crystal & symmetry & case & method & near-Fermi-level density of states (DOS, window half-width ≈ 0.4 eV) [states/eV per atom] \\
\hline
Sr$_{2}$Mg$_{4}$InGe$_{3}$ & P$\bar{4}$m2, #115 & neutral magnesium-on-germanium antisite (4-fold site), supercell size: 30 atoms & hybrid DFT (HSE06) & 0.194 \\